Simulation summary

single O2 molecule on suspended graphene with a two-atom vacancy surrounded by 4 O dopants substituting the rim carbons
functional: r²SCAN+rVV10
zero-point correction to the energy relative to the free gas (at the transition state for passing through): 0.088 eV